[r2SCAN+rVV10 and r2SCAN] orthorhombic silicon phosphide (Cmc21) (remark: signs depend on the cell's orientation): piezo coefficient d15 = 1.4 pC/N, piezo coefficient d24 = 1.0 pC/N, piezo coefficient d31 = 0.0 pC/N, piezo coefficient d32 = -0.2 pC/N, piezo coefficient d33 = 1.3 pC/N
[r2SCAN + SOC] AuInS (P21/c), hole carriers (remark: The undoped crystal's own electrons and holes change the coefficient by 10 μV/K or more up to 10¹⁸ per cm³ at 900 K, and the second set's often at heavier doping and lower temperature too. Those values hang on the gap, and on giving electrons and holes the same relaxation time. r2SCAN usually makes a gap too narrow. HSE06 gives these bands a gap of 1.37 eV): Seebeck coefficient at 600 K and a carrier concentration of 1e+18 cm⁻³ = 635 μV/K, Seebeck coefficient at 600 K and a carrier concentration of 1e+19 cm⁻³ = 438 μV/K, Seebeck coefficient at 600 K and a carrier concentration of 1e+20 cm⁻³ = 252 μV/K, Seebeck coefficient at 600 K and a carrier concentration of 1e+21 cm⁻³ = 101 μV/K
[DFT (r2SCAN)] Ba3Al2N4 (Pnna), absolute temperature 600 K: upper cut-off frequency enclosing 50% of the integrated spectral thermal conductivity κ(ω) for 100 nm grains = 254 cm^-1, upper cut-off frequency enclosing 90% of the integrated spectral thermal conductivity κ(ω) for 100 nm grains = 443 cm^-1
[r2SCAN and r2SCAN+rVV10] Ag2CuTaTe4 (P-42m): n (E ⊥ c) = 2.673, refractive index for polarisation parallel to the c-axis = 2.818